According to HSE, a pair made of As on the Te site and P on the Te site in sphalerite-type cadmium(II) telluride has an Eb ((As_Te–P_Te)′′ from As_Te′ + P_Te′, isolated defects minus complex) of -0.31 eV.
According to r²SCAN, a pair made of B on the Al site and B on the Al site in wurtzite aluminium nitride has an Eb ((B_Al–B_Al)^• from B_Al^× + B_Al^•, isolated defects minus complex) of 0.69 eV and an Eb ((B_Al–B_Al)^× from B_Al^× + B_Al^×, isolated defects minus complex) of -0.09 eV.
At the HSE level, Si on C's site next to interstitial C in 4H-SiC [P63mc] (remark: Si_C–C_i(+2) has rearranged away from the named sites) shows an Eb (Fermi level in the middle of the gap, isolated defects minus complex) of 2.66 eV.
According to HSE, Na on Zn's site next to interstitial H in wurtzite ZnO [P63mc] (remark: a level of Na_Zn may be missing) has an Eb ((Na_Zn–H_i)^× from Na_Zn′ + H_i^•, isolated defects minus complex) of 0.98 eV.
At the r²SCAN level, a pair made of La on the Hf site and Y on the Zr site in ordered Hf0.5Zr0.5O2 [Pc, no. 7] (modeled as an ordered alloy) shows an Eb ((La_Hf–Y_Zr)′′ from La_Hf′ + Y_Zr′, isolated defects minus complex) of -0.09 eV.
According to HSE, a pair made of C on the O site and F in an interstitial position in bixbyite diindium trioxide (remark: C_O–F_i(+3) can rearrange into a lower defect; C_O–F_i(+3) may not be converged; C_O(+6) may not be converged; F_i(+1) can rearrange into a lower defect; F_i can rearrange into a lower defect) has an Eb (Fermi level at the host's own trapped hole's level, isolated defects minus complex) of -2.20 eV.
According to PBE0, a pair made of F on the O site and Si on the Ge site in quartz-type germanium(IV) oxide has an Eb ((F_O–Si_Ge)^• from F_O^• + Si_Ge^×, isolated defects minus complex) of 0.08 eV.
At the HSE level, a pair made of B on the Si site and F on the O site in alpha-quartz silicon(IV) oxide [P3_221, no. 154] (remark: the host may rearrange around F_O(0)) shows an Eb (neutral pair from neutral constituents, isolated defects minus complex) of 6.77 eV.